First-principles data

DFT-r2SCAN run on midpoint of the γ-line for 1/6[11-2] slip on (111) in a disordered fcc Cu0.75Pt0.25 solid solution, no segregation (remark: not checked against measurements) finished: generalized stacking-fault energy γ_GSF = 184 mJ/m²
PBEsol on r2SCAN geometries run on random-alloy hcp Ru0.833Mo0.167 with its (0001) plane slipped by half of 1/3[1-100], no segregation (remark: not checked against measurements) finished: generalized stacking-fault energy γ_GSF = 860 mJ/m²
RPBE on r2SCAN geometries run on midpoint of the γ-line for 1/6[11-2] slip on (111) in a disordered fcc Al0.917Ge0.083 solid solution, no segregation (remark: not checked against measurements) finished: generalized stacking-fault energy γ_GSF = 114 mJ/m²
RPBE on r2SCAN geometries run on midpoint of the γ-line for 1/6[11-2] slip on (111) in a disordered fcc Ag0.5Au0.5 solid solution, no segregation (remark: not checked against measurements) finished: generalized stacking-fault energy γ_GSF = 83.5 mJ/m²
RPBE on r2SCAN geometries run on midpoint of the γ-line for 1/6[11-2] slip on (111) in a disordered fcc Ag0.25Au0.75 solid solution, no segregation (remark: not checked against measurements) finished: generalized stacking-fault energy γ_GSF = 80.8 mJ/m²
PBEsol on r2SCAN geometries run on (110) generalized stacking fault at u = 0.5b (b = 1/2[1-11]) in a bcc W0.5Ta0.5 random solid solution, no segregation (remark: not checked against measurements) finished: generalized stacking-fault energy γ_GSF = 1360 mJ/m²
DFT-r2SCAN run on the midpoint of the slip by 1/6[11-2] on (111) in a random fcc Cu0.833Ni0.167 alloy, without segregation (remark: not checked against measurements) finished: generalized stacking-fault energy γ_GSF = 211 mJ/m²
RPBE on r2SCAN geometries run on midpoint of the γ-line for 1/6[11-2] slip on (111) in a disordered fcc Al0.833Mg0.167 solid solution, no segregation (remark: not checked against measurements) finished: generalized stacking-fault energy γ_GSF = 117 mJ/m²